DFT results

A vacancy of Ge next to interstitial F in diamond-cubic Ge (Fd-3m) (at the measured lattice, charge 0, spin 1/2, about Cs symmetry, nucleus: Ge with 4 Ge at 2.45 Å, 6.15 Å from the atom with the most spin) was studied in HSE (remark: sensitive to the k-mesh), where its site spin magnetisation (Voronoi-cell integration) equals 0.024 electrons, its net s-electron spin within the atom's projector augmented-wave sphere equals 0.003 electrons, its l = 1 component of the spin population in the atom's PAW sphere equals 0.012 electrons and its d-orbital spin population in the atom's PAW sphere equals 0.001 electrons. Si on the Ga site next to Zn on the Ga site in monoclinic gallium sesquioxide (charge +1, spin 1/2, on the Ga site with 4 O at a mean 1.84 Å and the Ga site with 4 O at a mean 1.84 Å, about C1 symmetry, nucleus: Si with 4 O at 1.63 to 1.66 Å, part of the defect, 4.72 Å from the atom with the most spin) was studied in PBEsol on HSE06 geometries, where its site spin magnetisation (Voronoi-cell integration) equals 0.000 electrons.